When an In atom (bonded to 7 O; 2.78 Å from the defect) at interstitial H (charge +1; as a hydroxyl; nearest metals In at 2.6 Å, In at 2.7 Å, In at 2.8 Å, Ga at 2.8 Å and Zn at 2.9 Å) in a-InGaZnO4 model prepared by cooling at 270 K/ps is calculated with HSE06 on r2SCAN geometries (remark: such values missed their lab check, which had only other elements; a learned potential made the glass; includes a lasting rearrangement of the glass), the ¹¹⁵In C_Q is -130 MHz. We ran HSE06 on r2SCAN geometries on an In atom (bonded to 4 O; to 5 O without the defect; 2.25 Å from the defect) at an O vacancy (charge 0; the missing O was bonded to 3 In; nearest metals In at 1.4 Å, In at 2.1 Å, In at 2.2 Å, In at 3.2 Å and In at 3.6 Å) in a-InGaZnO (In:Ga:Zn = 10:1:1) (remark: such values missed their lab check, which had only other elements; a learned potential made the glass) and found that its ¹¹⁵In C_Q is -297 MHz.